Simulation summary

dielectric-dependent PBE0 predicts that 4H-SiC covered by a-Mg0.8Nd0.2O1.1 (remark: a learned potential made the glass; 4f levels left out) has a calculated dielectric film band gap (Eg) of 5.48 eV.
dielectric-dependent PBE0 gives GaN covered by a-La0.8Si0.2O1.6 (remark: a learned potential made the glass) a calculated dielectric film band gap (Eg) of 5.83 eV.
dielectric-dependent PBE0 gives GaN covered by a-Hf0.7Mg0.3O1.7 (remark: a learned potential made the glass) a calculated dielectric film band gap (Eg) of 6.09 eV.
dielectric-dependent PBE0 predicts that amorphous Al0.6Mg0.4O1.3 on GaN (remark: a learned potential made the glass) has a calculated dielectric film band gap (Eg) of 6.85 eV.